Relaxed structures from a DFT study of these cases:
- an O vacancy with 2 N in place of 2 O beside it near the interface of amorphous SiO2 on amorphous InGaZnO4
- an O vacancy near the interface of amorphous SiO2 on amorphous InGaZnO4

They can include metastable forms and reference structures, such as a clean host or a free molecule. Learned potentials proposed many of the starting structures, and made any amorphous part.

A periodic cell (Ga20In20N2O147Si35Zn20, charge +3, net moment 1 μB), relaxed in r2SCAN:
244
Lattice="11 0 0 0 11 0 0 0 26.3236" pbc="T T T"
Si 9.3 10.095 0.107
O 7.606 9.99 0.206
O 4.674 10.281 0.197
O 9.782 0.542 0.51
O 6.729 1.905 0.466
Zn 8.854 2.134 0.518
Zn 0.457 5.797 0.513
O 1.535 7.482 0.507
O 4.641 3.741 0.605
Ga 6.25 0.168 0.736
O 2.11 2.527 0.741
O 1.994 10.415 0.836
In 5.394 5.803 0.897
O 9.559 6.025 0.999
O 6.633 7.473 1.148
O 9.986 9.035 1.161
Ga 0.865 8.778 1.823
In 8.617 7.565 1.892
Zn 3.016 3.889 1.95
O 9.087 3.281 2.069
In 1.824 1.042 2.189
O 1.079 4.78 2.168
O 6.006 10.878 2.521
Zn 4.558 9.464 2.596
O 4.301 5.447 2.674
Ga 10.685 3.69 2.817
O 2.658 8.492 2.788
O 10.921 7.575 3.108
Zn 7.831 2.544 3.241
O 5.992 2.908 3.24
O 0.646 10.295 3.196
O 3.43 10.976 3.343
O 0.449 2.115 3.399
O 3.136 2.559 3.433
O 8.108 8.6 3.643
Zn 3.67 7.045 3.663
Ga 5.555 4.592 3.801
Zn 0.809 5.995 3.768
Zn 7.396 10.361 3.804
O 7.003 5.736 3.895
In 4.956 1.274 4.015
Ga 2.205 9.821 4.084
O 8.496 0.978 4.173
O 5.073 8.334 4.223
O 10.307 4.656 4.429
In 10.56 0.667 4.621
Zn 6.783 7.511 4.826
In 9.899 8.296 4.781
O 2.373 6.259 4.892
Ga 2.426 2.249 5.121
In 8.387 5.05 5.339
O 6.188 10.978 5.285
O 1.541 0.664 5.51
O 4.773 4.658 5.46
O 7.267 3.316 5.713
O 2.553 9.143 5.711
O 9.944 10.066 5.797
O 4.07 1.793 5.933
O 8.56 7.055 5.904
Zn 4.993 9.417 5.918
O 1.766 3.688 6.076
In 7.783 1.279 6.224
Zn 10.846 3.829 6.207
Ga 3.103 5.003 6.21
O 0.15 7.245 6.161
O 10.016 2.035 6.35
Ga 1.918 7.564 6.366
Ga 5.66 3.672 6.824
O 6.12 8.034 6.916
O 9.493 4.918 7.303
In 1.997 10.611 7.29
O 3.028 6.486 7.359
Ga 9.936 6.807 7.502
O 6.095 1.924 7.587
O 4.182 10.193 7.561
Ga 4.494 1.017 7.652
Zn 9.864 10.083 7.726
O 3.934 4.043 7.761
O 6.564 5.03 7.808
O 7.807 10.762 7.83
Ga 7.389 8.869 7.944
Zn 5.295 6.561 8.13
O 1.591 8.774 8.243
Zn 10.598 1.878 8.325
O 8.702 2.356 8.252
O 9.147 8.324 8.31
O 0.288 0.123 8.461
O 2.829 1.386 8.522
Ga 8.042 4.133 8.527
Ga 2.607 3.216 8.662
O 0.765 3.418 8.821
O 0.297 6.362 8.864
Ga 6.96 1.098 9.171
In 2.236 7.097 9.324
O 5.156 0.57 9.665
Ga 10.835 4.79 9.655
N 4.301 7.292 9.666
O 6.786 8.848 9.698
In 4.71 9.441 9.684
O 6.967 3.031 9.818
O 8.988 4.942 9.936
Zn 1.005 9.646 9.959
O 3.467 3.328 10.444
O 7.874 0.492 10.662
Zn 5.4 3.773 10.709
O 2.9 10.127 10.729
In 3.279 1.164 10.819
In 8.418 9.428 10.874
O 10.403 10.117 10.883
O 6.186 5.571 11.197
O 1.522 7.996 11.238
O 9.986 2.378 11.271
O 0.621 4.977 11.341
Ga 8.03 5.634 11.416
Ga 4.866 6.856 11.405
In 7.966 2.361 11.592
Ga 10.723 0.75 11.707
Zn 2.42 4.33 11.723
O 8.951 7.192 11.78
O 1.419 1.456 11.859
O 4.891 8.602 12.106
O 5.938 2.523 12.258
In 0.109 6.928 12.274
Zn 10.467 3.814 12.573
O 8.252 4.24 12.614
N 3.621 5.872 12.557
In 2.815 9.116 12.688
O 7.7 9.444 12.834
O 3.76 1.173 12.929
O 10.032 0.069 13.374
Si 5.243 1.572 13.443
O 2.454 6.664 13.362
O 6.073 0.178 13.577
Ga 5.838 9.293 13.581
O 2.422 3.877 13.682
O 10.464 5.513 13.688
Zn 8.629 7.974 13.686
O 10.565 8.406 13.709
Zn 8.04 0.093 13.844
O 1.466 10.284 13.818
In 1.913 1.709 13.948
O 8.305 2 14.143
O 10.936 2.655 14.096
Si 3.081 5.272 14.111
Si 10.923 9.923 14.157
In 6.943 3.722 14.308
O 4.099 9.291 14.49
O 5.346 2.515 14.727
O 6.257 5.545 14.729
O 6.758 8.132 14.732
Si 9.633 2.479 15.007
Si 9.837 5.447 15.165
O 8.646 6.575 15.287
O 9.07 4 15.424
Si 6.975 6.734 15.509
O 3.482 5.562 15.606
O 10.399 10.039 15.693
O 2.239 1.787 15.909
Si 4.147 9.626 16.104
O 0.029 5.611 16.195
O 9.884 1.554 16.285
O 5.434 10.6 16.25
O 7.965 10.826 16.422
Si 9.572 0.005 16.695
O 2.823 10.335 16.674
O 4.47 8.306 16.954
O 4.482 3.692 17.114
O 6.646 6.82 17.073
Si 6.565 0.167 17.239
Si 2.527 0.87 17.181
Si 3.574 5.005 17.161
O 6.359 1.765 17.422
O 2.052 4.784 17.657
Si 0.562 5.43 17.708
Si 5.325 7.315 17.898
O 3.827 1.353 18.043
Si 4.999 2.458 18.017
O 4.333 6.059 18.117
O 1.282 0.893 18.207
O 9.961 10.705 18.21
O 0.595 6.932 18.295
O 10.537 4.486 18.514
O 6.546 10.462 18.689
Si 10.958 0.667 19.083
O 10.085 2.01 19.304
O 5.869 7.999 19.261
O 5.381 3.018 19.485
O 2.618 8.061 19.58
Si 1.174 7.346 19.739
Si 10.325 3.519 19.8
Si 5.93 9.527 19.862
O 4.388 9.876 20.226
O 3.137 3.987 20.419
O 0.33 0.005 20.489
O 0.195 8.374 20.507
O 1.351 5.989 20.584
O 0.662 3.479 20.69
Si 4.707 3.806 20.716
O 9.084 4.059 20.705
Si 3.367 8.782 20.831
O 5.304 5.304 20.901
Si 1.788 4.533 21.102
O 6.737 9.711 21.239
Si 0.657 9.69 21.353
O 4.09 7.62 21.713
O 2.238 9.55 21.696
O 4.912 2.977 22.084
Si 5.044 6.372 22.089
Si 8.801 3.939 22.293
O 6.498 6.948 22.447
O 7.504 3.033 22.57
O 1.949 4.663 22.697
O 10.876 9.781 22.744
O 6.08 0.798 22.831
Si 6.771 10.338 22.756
O 8.928 8.021 22.86
Si 6.087 2.389 23.018
O 10.157 3.389 22.982
O 8.554 5.388 23.04
O 8.355 10.589 23.048
Si 7.88 6.866 23.234
O 4.388 5.553 23.358
Si 9.456 9.468 23.401
Si 2.934 5.04 23.904
O 6.102 9.377 23.856
Si 10.566 3.421 24.549
O 5.75 2.797 24.559
O 2.354 6.33 24.721
O 0.73 2.334 24.818
O 2.971 3.691 24.824
O 7.603 6.917 24.848
O 9.675 9.459 24.997
O 2.81 9.087 25.097
O 2.973 0.911 25.191
O 10.894 4.91 25.154
O 9.117 3.159 25.28
Si 2.229 2.368 25.442
In 8.706 5.248 25.637
In 6.208 8.432 25.625
Si 2.742 7.563 25.698
Si 3.095 10.459 25.943
Si 5.936 3.197 26.108
O 4.298 7.282 26.181
O 6.861 4.543 26.301

A periodic cell (Ga20In20N2O147Si35Zn20, charge +1, net moment 1 μB), relaxed in r2SCAN:
244
Lattice="11 0 0 0 11 0 0 0 26.3236" pbc="T T T"
Si 9.309 10.102 0.102
O 4.736 10.313 0.08
O 7.617 10.005 0.183
O 9.782 0.568 0.426
O 6.729 1.917 0.442
Zn 0.471 5.812 0.533
O 1.541 7.512 0.507
Zn 8.842 2.151 0.597
O 4.64 3.769 0.586
Ga 6.266 0.183 0.739
O 2.147 2.546 0.719
O 2.075 10.461 0.812
In 5.404 5.821 0.918
O 9.575 6.046 0.997
O 6.669 7.471 1.141
O 9.989 9.061 1.173
In 8.648 7.572 1.932
Ga 0.879 8.774 1.88
Zn 3.005 3.912 1.968
O 9.035 3.299 2.126
In 1.875 1.057 2.179
O 1.071 4.787 2.163
O 6.02 10.837 2.502
O 4.291 5.458 2.668
Zn 4.575 9.446 2.665
Ga 10.668 3.69 2.817
O 2.652 8.514 2.815
O 10.9 7.562 3.107
O 5.97 2.908 3.165
O 0.677 10.303 3.153
O 0.438 2.098 3.305
O 3.478 10.982 3.336
O 3.136 2.561 3.421
Zn 7.831 2.589 3.412
Zn 3.642 7.048 3.687
O 8.11 8.578 3.676
Ga 5.556 4.581 3.782
Zn 0.783 5.981 3.81
Zn 7.402 10.346 3.827
O 7.005 5.723 3.902
In 5.004 1.272 4.028
Ga 2.212 9.894 4.126
O 8.507 0.927 4.16
O 5.077 8.3 4.231
O 10.3 4.663 4.42
In 10.588 0.676 4.595
In 9.904 8.264 4.818
O 2.363 6.24 4.894
Zn 6.779 7.483 4.856
Ga 2.477 2.243 5.128
O 6.193 10.958 5.287
O 1.647 0.603 5.421
O 4.762 4.641 5.433
In 8.371 5.032 5.387
O 7.277 3.252 5.572
O 2.57 9.113 5.708
O 10.094 10.029 5.795
O 4.13 1.841 5.939
O 8.559 7.036 5.935
Zn 5.008 9.411 5.92
O 1.775 3.664 6.07
O 10.097 1.977 6.214
Zn 10.841 3.774 6.176
Ga 3.099 4.995 6.206
O 0.154 7.166 6.165
In 7.915 1.295 6.27
Ga 1.906 7.567 6.404
Ga 5.628 3.608 6.771
O 6.117 8 6.903
O 9.487 4.849 7.309
O 3.051 6.477 7.35
In 2 10.601 7.277
Ga 9.937 6.745 7.521
O 4.179 10.192 7.546
O 6.126 1.917 7.551
Ga 4.531 1.01 7.686
O 6.588 4.973 7.706
Zn 9.884 10.037 7.718
O 3.929 4.038 7.759
O 7.851 10.699 7.81
Ga 7.403 8.825 7.926
Zn 5.283 6.502 8.103
Zn 10.501 1.85 8.204
O 1.596 8.726 8.217
O 8.59 2.248 8.34
O 9.16 8.279 8.32
O 0.3 0.113 8.438
O 2.839 1.387 8.495
Ga 2.57 3.216 8.639
Ga 7.991 4.031 8.556
O 0.722 3.362 8.809
O 0.279 6.319 8.883
Ga 7.059 1.163 9.139
In 2.237 7.043 9.332
O 5.19 0.58 9.626
Ga 10.802 4.731 9.65
N 4.312 7.283 9.649
In 4.721 9.443 9.638
O 6.785 8.816 9.68
O 6.83 3.1 9.869
O 8.948 4.9 9.939
Zn 1.005 9.634 9.924
O 3.419 3.327 10.449
O 7.835 0.506 10.719
O 2.901 10.132 10.692
In 3.281 1.167 10.788
Zn 5.312 3.818 10.759
In 8.41 9.431 10.822
O 10.394 10.118 10.851
O 1.514 8.007 11.234
O 9.958 2.393 11.307
O 6.16 5.589 11.284
O 0.571 4.962 11.351
Ga 8.011 5.632 11.41
Ga 4.847 6.88 11.4
In 7.928 2.429 11.538
Ga 10.707 0.758 11.655
Zn 2.384 4.362 11.7
O 1.408 1.435 11.848
O 8.948 7.179 11.778
O 4.865 8.62 12.108
In 0.092 6.926 12.249
O 5.932 2.571 12.352
Zn 10.44 3.817 12.6
O 8.245 4.256 12.643
N 3.593 5.895 12.565
In 2.797 9.148 12.656
O 7.678 9.429 12.793
O 3.747 1.162 12.928
O 10.034 0.074 13.343
O 2.407 6.668 13.378
Si 5.217 1.562 13.478
Zn 8.044 0.145 13.632
O 6.064 0.173 13.575
Ga 5.835 9.29 13.565
O 2.403 3.876 13.676
O 10.471 5.522 13.709
Zn 8.614 7.968 13.653
O 10.547 8.412 13.703
O 1.457 10.29 13.839
In 1.889 1.704 13.924
O 10.92 2.651 14.125
Si 3.045 5.276 14.102
Si 10.906 9.929 14.142
O 8.284 1.992 14.197
In 6.895 3.689 14.282
O 4.101 9.306 14.498
O 6.745 8.084 14.688
O 5.31 2.467 14.791
O 6.248 5.487 14.853
Si 9.615 2.48 15.035
Si 9.833 5.443 15.174
O 8.649 6.576 15.309
O 9.074 4.002 15.456
Si 6.984 6.724 15.524
O 3.451 5.567 15.602
O 10.384 10.052 15.682
O 2.233 1.801 15.895
Si 4.147 9.647 16.099
O 0.027 5.612 16.211
O 9.876 1.56 16.321
O 5.435 10.614 16.272
O 7.968 10.805 16.508
Si 9.57 0.005 16.704
O 2.824 10.354 16.68
O 4.453 8.332 16.969
O 4.483 3.715 17.121
O 6.667 6.896 17.091
Si 2.534 0.895 17.165
Si 3.576 5.028 17.152
Si 6.564 0.182 17.26
O 6.371 1.784 17.432
O 2.061 4.809 17.682
Si 0.565 5.438 17.714
Si 5.327 7.348 17.897
O 3.834 1.373 18.031
Si 5.006 2.476 18.006
O 4.348 6.079 18.104
O 1.308 0.932 18.218
O 10.01 10.695 18.212
O 0.585 6.945 18.299
O 10.552 4.491 18.537
O 6.506 10.503 18.724
Si 10.985 0.673 19.081
O 10.102 2.007 19.323
O 5.847 8.024 19.276
O 5.381 3.027 19.482
O 2.611 8.078 19.587
Si 1.168 7.357 19.738
Si 10.337 3.517 19.816
Si 5.913 9.55 19.882
O 4.374 9.891 20.269
O 3.137 3.992 20.427
O 0.365 0.009 20.487
O 0.189 8.38 20.514
O 1.35 5.996 20.572
O 0.668 3.486 20.717
Si 4.709 3.806 20.716
O 9.091 4.05 20.715
Si 3.361 8.78 20.849
O 5.307 5.303 20.9
Si 1.793 4.549 21.11
O 6.741 9.729 21.245
Si 0.656 9.693 21.361
O 4.086 7.61 21.712
O 2.229 9.531 21.723
O 4.916 2.968 22.076
Si 5.055 6.373 22.089
Si 8.802 3.939 22.305
O 6.511 6.952 22.42
O 7.503 3.031 22.566
O 1.958 4.711 22.697
O 10.866 9.797 22.742
O 8.931 8.025 22.845
Si 6.774 10.338 22.769
O 6.081 0.798 22.855
Si 6.086 2.392 23.028
O 10.147 3.389 23.008
O 8.554 5.396 23.023
O 8.358 10.592 23.061
Si 7.881 6.873 23.232
O 4.406 5.56 23.359
Si 9.454 9.465 23.411
O 6.116 9.345 23.837
Si 2.945 5.069 23.911
O 5.748 2.826 24.552
Si 10.569 3.434 24.576
O 2.375 6.362 24.722
O 0.747 2.356 24.809
O 2.983 3.71 24.802
O 7.601 6.924 24.837
O 9.682 9.428 24.999
O 2.995 0.939 25.134
O 2.827 9.107 25.077
O 10.907 4.933 25.15
O 9.136 3.174 25.331
Si 2.249 2.385 25.43
In 6.21 8.461 25.649
In 8.709 5.265 25.66
Si 2.753 7.597 25.709
Si 3.14 10.492 25.905
Si 5.938 3.216 26.11
O 4.306 7.309 26.195
O 6.862 4.562 26.29

A periodic cell (Ga20In20N2O147Si35Zn20), relaxed in r2SCAN:
244
Lattice="11 0 0 0 11 0 0 0 26.3236" pbc="T T T"
Si 9.309 10.084 0.107
O 4.751 10.295 0.067
O 7.618 9.975 0.193
O 9.767 0.556 0.421
O 6.72 1.883 0.396
O 4.65 3.745 0.55
O 1.544 7.483 0.52
Zn 8.828 2.144 0.603
Zn 0.455 5.787 0.579
O 2.157 2.529 0.733
Ga 6.27 0.158 0.755
O 2.095 10.454 0.82
In 5.409 5.786 0.922
O 9.552 6.024 1
O 6.666 7.445 1.14
O 9.993 9.044 1.176
In 8.645 7.565 1.931
Ga 0.891 8.736 1.909
Zn 2.982 3.892 1.994
In 1.873 1.031 2.205
O 8.998 3.224 2.179
O 1.032 4.742 2.197
O 6.035 10.79 2.517
O 4.288 5.404 2.662
Zn 4.595 9.398 2.731
O 2.672 8.479 2.833
Ga 10.635 3.638 2.857
O 10.897 7.512 3.097
O 0.702 10.275 3.147
O 5.967 2.84 3.17
O 0.41 2.044 3.323
O 3.488 10.947 3.345
O 3.124 2.534 3.441
Zn 7.827 2.507 3.505
Zn 3.637 6.994 3.711
O 8.107 8.545 3.689
Ga 5.534 4.511 3.797
O 6.986 5.639 3.943
Zn 0.741 5.928 3.884
Zn 7.369 10.293 3.904
In 5.008 1.218 4.054
Ga 2.216 9.867 4.15
O 8.508 0.839 4.266
O 5.094 8.219 4.268
O 10.261 4.587 4.462
In 10.602 0.64 4.661
In 9.892 8.208 4.814
O 2.363 6.189 4.891
Zn 6.777 7.404 4.912
Ga 2.518 2.239 5.17
O 6.118 10.876 5.323
O 1.699 0.593 5.423
O 4.725 4.585 5.437
In 8.316 4.949 5.465
O 7.235 3.143 5.589
O 2.612 9.064 5.713
O 10.437 9.894 5.79
O 8.535 6.98 5.908
O 4.191 1.85 5.97
Zn 4.99 9.284 6.002
O 1.772 3.625 6.12
O 0.133 7.042 6.099
Zn 10.834 3.714 6.226
O 10.077 1.918 6.299
Ga 3.086 5.001 6.255
In 7.897 1.252 6.396
Ga 1.843 7.563 6.435
Ga 5.555 3.534 6.79
O 6.133 7.916 7.005
O 9.478 4.792 7.314
In 1.979 10.564 7.277
O 2.909 6.439 7.389
Ga 9.952 6.664 7.509
O 4.179 10.109 7.612
O 8.055 10.538 7.601
Ga 4.532 0.916 7.714
O 6.101 1.868 7.669
O 6.605 4.895 7.665
Zn 9.97 9.908 7.688
O 3.905 4.008 7.778
Ga 7.454 8.795 7.931
O 1.489 8.705 8.163
Zn 10.41 1.78 8.302
O 9.188 8.166 8.309
O 2.822 1.303 8.42
O 0.297 0.084 8.451
O 8.502 2.235 8.457
Zn 5.519 6.415 8.455
Ga 2.549 3.116 8.602
Ga 7.916 4.018 8.677
O 0.314 6.228 8.808
O 0.701 3.276 8.858
In 2.18 7.07 9.338
Ga 6.873 1.408 9.422
Ga 10.797 4.699 9.635
O 5.129 0.553 9.704
N 4.219 7.251 9.728
O 6.818 8.979 9.672
In 4.705 9.376 9.734
O 8.984 4.877 9.945
O 6.706 3.237 10.03
Zn 0.946 9.696 9.97
O 3.339 3.202 10.389
O 6.415 6.024 10.53
O 2.861 10.11 10.747
O 10.336 10.321 10.84
O 7.764 0.647 10.858
In 3.344 1.1 10.874
In 8.38 9.58 10.907
Zn 5.129 3.968 11.03
O 1.372 8.059 11.121
O 0.551 4.965 11.317
Ga 8.046 5.804 11.29
O 9.853 2.529 11.412
Ga 4.957 6.773 11.425
Zn 1.942 3.658 11.616
O 9.049 7.284 11.715
Ga 10.637 0.898 11.755
O 1.37 1.655 11.849
In 7.829 2.566 11.839
O 4.856 8.575 12.093
O 5.735 2.381 12.233
In 0.223 6.897 12.368
O 7.748 4.547 12.639
N 4.545 5.324 12.619
Zn 10.466 3.884 12.664
In 2.753 8.926 12.707
O 7.67 9.476 12.886
O 3.645 1.087 13.031
O 2.278 6.773 13.302
O 10.015 0.09 13.371
Si 5.148 1.52 13.51
O 2.314 4.018 13.474
Zn 8.613 7.908 13.584
Ga 5.814 9.23 13.569
O 5.99 0.14 13.691
Si 3.142 5.426 13.689
O 10.266 5.531 13.662
O 10.528 8.42 13.712
Zn 7.988 0.185 13.757
O 1.449 10.267 13.754
In 6.014 4.309 13.931
In 1.885 1.832 14.011
O 8.25 2.074 14.032
O 10.877 2.653 14.133
Si 10.909 9.933 14.129
O 6.656 7.717 14.371
O 4.097 9.213 14.525
O 5.202 2.569 14.703
Si 9.498 2.544 14.988
Si 9.789 5.47 15.204
O 3.602 5.499 15.275
O 8.707 6.693 15.411
O 9.124 4.036 15.523
O 6.456 5.311 15.602
Si 7.053 6.767 15.635
O 10.42 10.078 15.685
O 2.134 1.982 15.982
O 0.066 5.703 16.133
Si 4.069 9.678 16.092
O 9.736 1.568 16.249
O 5.404 10.572 16.28
O 2.759 10.501 16.529
O 7.933 10.746 16.454
Si 9.534 0.016 16.655
Si 3.691 5.074 16.853
O 4.458 3.682 17.002
O 6.698 7.489 17.032
O 4.225 8.452 17.116
Si 6.546 0.149 17.244
Si 2.497 0.985 17.168
O 6.352 1.746 17.406
O 2.186 4.967 17.474
Si 0.669 5.497 17.602
O 4.541 6.072 17.824
Si 5.004 2.506 17.932
Si 5.292 7.491 17.852
O 3.821 1.403 18.025
O 9.952 10.747 18.181
O 1.298 0.92 18.251
O 0.638 6.973 18.274
O 10.719 4.505 18.475
O 6.505 10.476 18.717
Si 10.937 0.696 19.061
O 10.095 2.06 19.286
O 5.739 8.03 19.325
O 5.391 3.108 19.393
O 2.643 8.071 19.618
Si 1.193 7.357 19.726
Si 10.397 3.565 19.755
Si 5.891 9.561 19.895
O 4.369 9.945 20.317
O 3.141 3.986 20.405
O 0.268 0.015 20.478
O 0.2 8.378 20.492
Si 4.724 3.847 20.648
O 1.357 5.996 20.569
O 0.69 3.475 20.709
O 9.167 4.129 20.675
O 5.257 5.367 20.858
Si 3.358 8.817 20.872
Si 1.807 4.547 21.096
O 6.745 9.732 21.248
Si 0.626 9.706 21.336
O 2.203 9.586 21.7
O 4.07 7.664 21.777
O 4.985 3.003 22.001
Si 5.033 6.401 22.082
Si 8.851 3.964 22.259
O 6.502 6.951 22.413
O 7.563 3.026 22.493
O 1.97 4.703 22.687
O 10.857 9.782 22.733
O 6.1 0.82 22.834
O 8.918 8.027 22.843
Si 6.776 10.349 22.768
Si 6.135 2.419 22.971
O 10.174 3.413 23.003
O 8.558 5.401 23.007
O 8.36 10.597 23.07
Si 7.871 6.87 23.222
O 4.407 5.558 23.347
Si 9.449 9.461 23.412
O 6.118 9.363 23.844
Si 2.951 5.059 23.905
O 5.803 2.872 24.495
Si 10.578 3.432 24.578
O 2.379 6.348 24.722
O 0.753 2.352 24.82
O 2.987 3.697 24.795
O 7.589 6.912 24.828
O 9.683 9.415 25
O 3.003 0.929 25.141
O 2.83 9.089 25.091
O 10.91 4.928 25.166
O 9.145 3.16 25.329
Si 2.258 2.376 25.44
In 8.711 5.259 25.642
In 6.198 8.45 25.65
Si 2.754 7.576 25.719
Si 3.151 10.48 25.913
Si 5.953 3.202 26.074
O 4.308 7.283 26.201
O 6.884 4.539 26.302

A periodic cell (Ga20In20N2O147Si35Zn20, charge +2), relaxed in r2SCAN:
244
Lattice="11 0 0 0 11 0 0 0 26.3236" pbc="T T T"
Si 9.317 10.095 0.107
O 4.734 10.297 0.11
O 7.625 9.996 0.203
O 9.8 0.556 0.446
O 6.743 1.909 0.462
Zn 0.476 5.813 0.521
O 1.556 7.503 0.514
Zn 8.862 2.141 0.556
O 4.657 3.757 0.596
Ga 6.272 0.173 0.745
O 2.153 2.536 0.727
O 2.069 10.438 0.822
In 5.416 5.811 0.907
O 9.578 6.043 0.992
O 6.663 7.473 1.144
O 10.004 9.055 1.176
In 8.644 7.576 1.906
Ga 0.896 8.783 1.863
Zn 3.026 3.901 1.958
O 9.073 3.289 2.095
In 1.876 1.049 2.177
O 1.087 4.784 2.16
O 6.023 10.841 2.516
O 4.311 5.455 2.673
Zn 4.578 9.447 2.66
Ga 10.69 3.687 2.811
O 2.674 8.512 2.822
O 10.93 7.569 3.108
O 5.99 2.906 3.195
O 0.684 10.304 3.159
O 0.469 2.108 3.336
Zn 7.842 2.562 3.323
O 3.478 10.984 3.344
O 3.156 2.565 3.427
Zn 3.664 7.043 3.681
O 8.118 8.578 3.663
Ga 5.564 4.581 3.797
Zn 0.804 5.982 3.782
Zn 7.414 10.347 3.827
O 7.014 5.718 3.913
In 5.006 1.27 4.029
Ga 2.218 9.887 4.127
O 8.507 0.944 4.151
O 5.09 8.305 4.25
O 10.309 4.664 4.416
In 10.588 0.679 4.594
Zn 6.797 7.485 4.847
In 9.911 8.263 4.798
O 2.375 6.234 4.895
Ga 2.468 2.238 5.118
O 6.21 10.968 5.298
O 1.639 0.602 5.432
O 4.764 4.644 5.448
In 8.386 5.028 5.384
O 7.266 3.279 5.632
O 2.568 9.114 5.715
O 10.051 10.035 5.774
O 4.119 1.825 5.936
O 8.568 7.034 5.926
Zn 5.032 9.411 5.931
O 1.779 3.651 6.092
O 10.082 1.987 6.213
Zn 10.843 3.778 6.163
Ga 3.102 4.988 6.219
O 0.158 7.189 6.165
In 7.905 1.31 6.258
Ga 1.917 7.549 6.369
Ga 5.64 3.628 6.791
O 6.138 8.016 6.934
O 9.506 4.864 7.321
In 2.006 10.601 7.277
O 3.025 6.472 7.364
Ga 9.948 6.757 7.516
O 6.114 1.921 7.566
O 4.192 10.183 7.555
Ga 4.531 1.002 7.66
O 6.574 5 7.74
Zn 9.897 10.048 7.695
O 3.926 4.036 7.77
O 7.859 10.721 7.815
Ga 7.423 8.848 7.949
Zn 5.305 6.529 8.13
Zn 10.486 1.866 8.198
O 1.579 8.761 8.237
O 9.182 8.295 8.312
O 0.294 0.138 8.417
O 8.582 2.277 8.352
O 2.847 1.369 8.491
Ga 2.569 3.193 8.626
Ga 7.968 4.047 8.579
O 0.728 3.36 8.842
O 0.301 6.323 8.884
Ga 7.062 1.183 9.133
In 2.235 7.087 9.327
O 5.193 0.567 9.643
Ga 10.78 4.746 9.639
N 4.306 7.308 9.652
O 6.821 8.837 9.706
In 4.742 9.445 9.669
O 6.793 3.118 9.881
O 8.932 4.931 9.935
Zn 0.993 9.671 9.927
O 3.397 3.308 10.442
O 7.821 0.528 10.712
O 2.88 10.159 10.716
In 3.358 1.158 10.781
Zn 5.272 3.863 10.783
In 8.436 9.486 10.857
O 10.418 10.213 10.865
O 6.165 5.623 11.245
O 1.507 8.03 11.217
O 9.912 2.436 11.32
O 0.519 4.935 11.351
Ga 8.007 5.664 11.412
Ga 4.832 6.89 11.409
In 7.875 2.433 11.557
Ga 10.722 0.847 11.685
Zn 2.015 3.766 11.73
O 1.426 1.653 11.833
O 8.98 7.186 11.783
O 4.878 8.668 12.066
In 0.156 6.9 12.278
O 5.884 2.582 12.352
Zn 10.303 3.866 12.636
O 8.203 4.276 12.65
N 3.657 5.929 12.583
In 2.805 9.137 12.662
O 7.72 9.455 12.823
O 3.727 1.143 12.941
O 10.039 0.12 13.344
O 2.383 6.667 13.332
O 6.069 0.181 13.548
Si 5.201 1.558 13.481
Ga 5.843 9.3 13.547
O 2.409 3.843 13.649
Zn 8.045 0.151 13.724
O 10.457 5.543 13.729
Zn 8.643 7.963 13.652
O 10.583 8.443 13.671
O 1.457 10.357 13.78
In 1.893 1.687 13.998
Si 3.046 5.264 14.029
O 10.914 2.668 14.119
Si 10.913 9.961 14.12
O 8.281 2.017 14.212
In 6.878 3.683 14.336
O 4.095 9.31 14.471
O 6.728 8.066 14.639
O 5.297 2.445 14.802
O 6.25 5.479 14.889
Si 9.621 2.501 15.05
Si 9.829 5.469 15.201
O 8.645 6.605 15.307
O 9.076 4.022 15.469
O 3.429 5.516 15.548
Si 6.976 6.739 15.522
O 10.404 10.074 15.664
O 2.198 1.835 15.959
Si 4.146 9.651 16.08
O 0.024 5.644 16.226
O 5.447 10.604 16.241
O 9.886 1.57 16.324
O 7.976 10.816 16.46
O 2.825 10.377 16.639
Si 9.579 0.012 16.696
O 4.432 8.338 16.951
O 4.484 3.697 17.106
Si 3.571 5.009 17.105
O 6.667 6.946 17.081
Si 6.57 0.173 17.239
Si 2.533 0.893 17.2
O 6.373 1.773 17.422
O 2.064 4.795 17.66
Si 0.578 5.441 17.723
Si 5.308 7.355 17.883
O 3.847 1.36 18.045
Si 5.013 2.472 18.008
O 4.345 6.07 18.048
O 9.997 10.695 18.204
O 1.318 0.884 18.261
O 0.615 6.944 18.314
O 10.557 4.494 18.534
O 6.525 10.475 18.693
Si 10.969 0.66 19.097
O 10.102 2.009 19.31
O 5.816 8.019 19.27
O 5.399 3.035 19.475
O 2.636 8.084 19.597
Si 10.338 3.517 19.811
Si 1.201 7.349 19.754
Si 5.92 9.545 19.87
O 4.389 9.913 20.265
O 3.139 3.942 20.43
O 0.215 8.36 20.536
O 0.309 10.994 20.51
O 1.398 5.983 20.576
O 0.667 3.482 20.712
Si 4.716 3.804 20.712
O 9.094 4.052 20.714
O 5.271 5.32 20.884
Si 3.377 8.804 20.855
Si 1.806 4.525 21.11
O 6.756 9.719 21.231
Si 0.66 9.686 21.375
O 4.099 7.641 21.733
O 2.242 9.566 21.715
O 4.947 2.982 22.078
Si 5.049 6.382 22.085
Si 8.819 3.935 22.306
O 6.517 6.934 22.413
O 7.53 3.017 22.579
O 1.967 4.682 22.701
O 6.095 0.792 22.839
O 10.887 9.769 22.768
Si 6.789 10.332 22.755
O 8.935 8.013 22.851
Si 6.107 2.385 23.026
O 10.173 3.393 22.997
O 8.562 5.385 23.041
O 8.373 10.583 23.05
Si 7.882 6.863 23.231
O 4.407 5.564 23.358
Si 9.461 9.453 23.412
O 6.129 9.348 23.834
Si 2.952 5.056 23.91
O 5.767 2.802 24.559
Si 10.586 3.431 24.565
O 2.375 6.344 24.728
O 0.757 2.349 24.815
O 2.999 3.701 24.812
O 7.596 6.916 24.838
O 9.673 9.42 25.005
O 2.835 9.095 25.081
O 3.001 0.926 25.154
O 10.916 4.926 25.154
O 9.144 3.169 25.306
Si 2.259 2.377 25.433
In 8.72 5.259 25.643
In 6.215 8.453 25.637
Si 2.762 7.582 25.706
Si 3.142 10.476 25.914
Si 5.954 3.204 26.111
O 4.316 7.295 26.19
O 6.879 4.55 26.297
